Simulation summary

Formula & Functional & Remark & Result \\
\hline
GaSb/In₀.₇₅Al₀.₁₂₅Ga₀.₁₂₅As heterojunction, (001) orientation, at the in-plane lattice constant of GaSb & HSE06 + SOC & - & conduction band step from the first layer to the second layer -0.735 eV; valence band step from the second layer to the first layer 0.542 eV; calculated band gap Eg of the first layer 0.589 eV; calculated band gap Eg of the second layer 0.396 eV \\
Si₀.₄₆₈₇₅Ge₀.₅₃₁₂₅/Si₀.₅₆₂₅Ge₀.₄₃₇₅ heterojunction, (001) orientation, at the in-plane lattice constant of Si & HSE06 + SOC & - & conduction band step from the first layer to the second layer -0.0398 eV; valence band step from the second layer to the first layer 0.0981 eV; calculated band gap Eg of the first layer 0.758 eV; calculated band gap Eg of the second layer 0.816 eV \\
InP/In₀.₆₈₇₅Ga₀.₃₁₂₅P heterojunction, (001) orientation, at the in-plane lattice constant of InP & HSE06 + SOC & - & conduction band step from the first layer to the second layer 0.0738 eV; valence band step from the second layer to the first layer -0.129 eV; calculated band gap Eg of the first layer 1.38 eV; calculated band gap Eg of the second layer 1.33 eV \\
Ba₀.₅Ca₀.₅Hf₀.₂₅Sn₀.₇₅O₃/KNbO₃ heterojunction, (001) orientation, at the in-plane lattice constant of KTa₀.₅Nb₀.₅O₃ & a dielectric-dependent hybrid + SOC & this method failed a lab check: barrier for electrons & conduction band step from the first layer to the second layer -1.74 eV \\